## aqueous cleavage of the Si-Si bond of Si(OH)F-Si on an edge of a ten-atom silicon cage capped with H, as on a (100) face (a cluster model of silicon), by F⁻ with NH4⁺, associative mechanism, 3 additional explicit waters, preformed etchant complex at 1 mol/L
ωB97M-V/SMD//B3LYP-D4 results
remark: this method missed its lab check; in ωB97M-V/SMD it lies below a neighboring minimum, so is no barrier from that side
Gibbs energy of activation Δ‡G for TS1 measured from the isolated reactants (formation of the Si-F bond, 25 °C): 12.8 kJ/mol

## NH2O⁻ attack on a GeH(SiH3)(OH)-SiH3 cluster representing SiGe with Ge–Si bond rupture in aqueous medium, with 3 extra water molecules treated explicitly, 1 mol L⁻¹ etchant, direct pathway involving no adduct
LC-ωPBE-D3(BJ)/SMD//B3LYP-D4 results
remark: this method missed its lab check; no saddle was found, so a constrained structure stands in for it
Gibbs free energy of the first transition state (Ge-O bond formation and Ge-Si bond cleavage) relative to the separated reactants at 25 °C: 98.8 kJ/mol